Calculated properties

Task: estimate the PBEsol result for the USbSe (100) surface (P4/nmm, tetragonal) (4.1 Å thick).
Answer: magnetic moment 1.0 μB/atom